Computed values

β-Si3N4, at a pressure of 4 GPa, P63 starting geometry by PBE+D3 → enthalpy relative to the I-43d structure -53.25 meV/atom